Computed values

[DFT-r2SCAN] Ni26Zn8N9 (Amm2, #38), (0 0 1)-oriented surface, spin-paired calculation: surface energy = 0.72 J/m²
[DFT-r2SCAN] CrRu11AlGe11 (P3, #143), (11-21)-oriented surface: surface energy = 1.87 J/m²
[DFT-r2SCAN] ScWRu2 (Fm-3m), (331) surface: surface energy = 2.07 J/m²
[DFT-r2SCAN] Ni5Zn6Ga2 (I-43m, #217), (2 1 1)-oriented surface, spin-paired calculation: surface energy = 1.57 J/m²
[DFT-r2SCAN] WNiPt (C2/c, #15), (0 0 1)-oriented surface, spin-paired calculation: surface energy = 2.32 J/m²
[r2SCAN+rVV10] Tl3NdSe3 (P21/m, #11), (2 0 1)-oriented surface: surface energy = 0.23 J/m²
[r2SCAN+rVV10] GdFeIn12Se21 (P1, #1), (0 1 1)-oriented surface: surface energy = 0.43 J/m²
[DFT-r2SCAN] ordered ZrW1.25Mo0.75 (R-3m, #166), (10-17)-oriented surface: surface energy = 3.08 J/m²
[DFT-r2SCAN] ordered Ba0.5Sr0.5TiO3 (R3m, #160), (11-20)-oriented surface: surface energy = 1.17 J/m²
[r2SCAN+rVV10] InBAs2 (I-42d, #122), (1 0 2)-oriented surface: surface energy = 0.84 J/m²
[DFT-r2SCAN] Ca5Pt3 (P63/mcm, #193), (10-12)-oriented surface: surface energy = 0.67 J/m²
[DFT-PBEsol] Ti5Ga2 (Imma), (011) surface: surface energy = 2.09 J/m²